a (100)-oriented tetragonal Ni4Rh surface in I4/m, no. 87 (8.4 Å film) was studied in r²SCAN, where its mean distance to the nearest neighbour equals 2.410 Å, its distance between the film's outermost nuclei equals 7.513 Å and its shortest distance between two atoms equals 2.319 Å.